Computed values

Crystal, Space group, System, Theory, Ionization potential [eV]
HgZnTe2, R3m, "(11-20) surface, 11.1 Å film", r2SCAN, 5.25